Li11ZrSb5 [Cm]
functional: r²SCAN
static relative permittivity: 16.4